amorphous InGaZnO4, Zn atom (bonded to 4 O; 3.34 Å from the defect) at interstitial H (charge -1; as a hydroxyl; nearest metals Ga at 2.4 Å, Zn at 2.6 Å, In at 2.8 Å, Ga at 3.1 Å and Zn at 3.3 Å) by LAK on r2SCAN geometries (remark: such values missed their lab check; a learned potential made the glass; metals trap two of the electrons, and in HSE06 such forms are almost never as stable as charge +1; includes a lasting rearrangement of the glass) => C_Q(⁶⁷Zn) -27.5 MHz